First-principles data

crystal & space group & system & method & result \\
\hline
Ta2Nb2VN5 & P-6m2 & +3% biaxial strain in the (0001) plane & r²SCAN & lattice strain perpendicular to the (0001) planes -0.914 % \\
MnCoNi$_{14}$ & Amm2 & -3.6% uniaxial strain parallel to [010] & PET-OMat-S (machine-learned potential) & E$_{strain}$ 13.06 meV per atom; uniaxial tensile stress (negative in compression) -11.27 GPa \\